Simulation summary

According to collision-limit rate theory on CCSD(T)//ωB97X-D3(BJ), the bimolecular gas-phase exchange TiH2I2 + AlH3 → TiH3I + AlH2I (remark: not checked against measurements; no saddle was found, and the real rate may be far lower; the pair may be trapped as a complex) has a log10 of an upper bound on the high-pressure-limit rate coefficient in cm³ molecule⁻¹ s⁻¹ at 100 °C of -17.1, a log10 of an upper bound on the high-pressure-limit rate coefficient in cm³ molecule⁻¹ s⁻¹ at 200 °C of -15.3, a log10 of an upper bound on the high-pressure-limit rate coefficient in cm³ molecule⁻¹ s⁻¹ at 300 °C of -14.1 and a log10 of an upper bound on the high-pressure-limit rate coefficient in cm³ molecule⁻¹ s⁻¹ at 400 °C of -13.2. At the collision-limit rate theory on PW6B95-D3(BJ)//ωB97X-D3(BJ) level, the protolytic elimination of HCl from MoOCl3 + H2O2 to form MoO(OOH)Cl2 in the gas phase (remark: the same calculation in ωB97M-V missed its lab check on rates; no saddle was found, and the real rate may be far lower; a second search found a slower path, over a saddle) shows a log10 of an upper bound on the high-pressure-limit rate coefficient in cm³ molecule⁻¹ s⁻¹ at 100 °C of -9.7, a log10 of an upper bound on the high-pressure-limit rate coefficient in cm³ molecule⁻¹ s⁻¹ at 200 °C of -9.8, a log10 of an upper bound on the high-pressure-limit rate coefficient in cm³ molecule⁻¹ s⁻¹ at 300 °C of -9.9 and a log10 of an upper bound on the high-pressure-limit rate coefficient in cm³ molecule⁻¹ s⁻¹ at 400 °C of -10.0. According to collision-limit rate theory on PBE0-D3(BJ)//ωB97X-D3(BJ), the gas-phase ligand exchange Ni(CH2CHCH2)Cp + Ga(CH3)3 → Ni(CH3)Cp + Ga(CH2CHCH2)(CH3)2 (remark: not checked against measurements; no saddle was found, and the real rate may be far lower; part of the path wasn't followed, so the barrier may be higher; one step's saddle wasn't found in DFT; needs a change of spin, so may be far slower) has a log10 of the upper limit to the high-pressure rate constant (cm³ molecule⁻¹ s⁻¹) for the singlet pathway at 100 °C of -21.5, a log10 of the upper limit to the high-pressure rate constant (cm³ molecule⁻¹ s⁻¹) for the singlet pathway at 200 °C of -18.4, a log10 of the upper limit to the high-pressure rate constant (cm³ molecule⁻¹ s⁻¹) for the singlet pathway at 300 °C of -16.4 and a log10 of the upper limit to the high-pressure rate constant (cm³ molecule⁻¹ s⁻¹) for the singlet pathway at 400 °C of -15.0. At the collision-limit rate theory on CCSD(T)//ωB97X-D3(BJ) level, the bimolecular gas-phase exchange ScH2Cl + SiH4 → ScH3 + SiH3Cl (remark: not checked against measurements; no saddle was found, and the real rate may be far lower) shows a log10 of an upper bound on the high-pressure-limit rate coefficient in cm³ molecule⁻¹ s⁻¹ at 100 °C of -30.5, a log10 of an upper bound on the high-pressure-limit rate coefficient in cm³ molecule⁻¹ s⁻¹ at 200 °C of -26.0, a log10 of an upper bound on the high-pressure-limit rate coefficient in cm³ molecule⁻¹ s⁻¹ at 300 °C of -23.1 and a log10 of an upper bound on the high-pressure-limit rate coefficient in cm³ molecule⁻¹ s⁻¹ at 400 °C of -21.0. At the collision-limit rate theory on PBE0-D3(BJ)//ωB97X-D3(BJ) level, the bimolecular gas-phase exchange ScH2Br + BH3 → ScH3 + BH2Br (remark: not checked against measurements; no saddle was found, and the real rate may be far lower; the pair may be trapped as a complex) shows a log10 of an upper bound on the high-pressure-limit rate coefficient in cm³ molecule⁻¹ s⁻¹ at 100 °C of -29.1, a log10 of an upper bound on the high-pressure-limit rate coefficient in cm³ molecule⁻¹ s⁻¹ at 200 °C of -24.9, a log10 of an upper bound on the high-pressure-limit rate coefficient in cm³ molecule⁻¹ s⁻¹ at 300 °C of -22.2 and a log10 of an upper bound on the high-pressure-limit rate coefficient in cm³ molecule⁻¹ s⁻¹ at 400 °C of -20.2. According to collision-limit rate theory on PBE0-D3(BJ)//ωB97X-D3(BJ), the gas-phase ligand exchange Sc(Me-amd)Cp2 + AlCl3 → Sc(Me-amd)CpCl + AlCpCl2 (Me-amd: N,N'-dimethylacetamidinate) (remark: not checked against measurements; no saddle was found, and the real rate may be far lower; the pair may be trapped as a complex) has a log10 of an upper bound on the high-pressure-limit rate coefficient in cm³ molecule⁻¹ s⁻¹ at 100 °C of -10.1, a log10 of an upper bound on the high-pressure-limit rate coefficient in cm³ molecule⁻¹ s⁻¹ at 200 °C of -9.8, a log10 of an upper bound on the high-pressure-limit rate coefficient in cm³ molecule⁻¹ s⁻¹ at 300 °C of -9.7 and a log10 of an upper bound on the high-pressure-limit rate coefficient in cm³ molecule⁻¹ s⁻¹ at 400 °C of -9.6.